We ran GFN1-xTB (tight binding) on ordered Ge0.125Si0.875 [No. 115] ((001)-plane biaxial strain: +4.5%) (remark: doubtful: the gap is so narrow that the bands may be crossed or inverted) and found that its computed direct gap Eg,dir is 0.180 eV.